Ag1 Cu4 Nb1 (No. 216)
functional: r²SCAN-L
heat of formation: 0.11 eV atom⁻¹

Ga5 Hf1 Zr2 (No. 107)
functional: PET-OMat-S (machine-learned potential)
heat of formation: -0.46 eV atom⁻¹